DFT results

ZnBe(CN2)2 in I-42d / r2SCANh / electronic permittivity: 3.44 / lowest optical vibration at Γ: 49 cm⁻¹ / highest vibration at Γ, with the longitudinal shift: 2315 cm⁻¹
(20-1)-oriented RbTeO₃ surface in C2/c / r²SCAN / surface energy: 0.37 J/m2
Cu₂ZnGaSi₂P₃S₃ in P3₁ / r²SCAN / density: 3.81 g/cm³ / energy above competing phases: 26 meV/atom / cohesive energy: 3.89 eV/atom
Ag₂CuPSe₄ in Pmn2₁ / HSE06 / strongest infrared line in HSE06: 388 cm⁻¹ / strength of the strongest infrared line in HSE06: 280 km/mol per formula unit / strength per volume of all the infrared lines in HSE06: 5.22 km/mol per Å³ / share of the strongest infrared line in the strength of all, in HSE06: 28 % / highest vibration at Γ, without the longitudinal shift, in HSE06: 434 cm⁻¹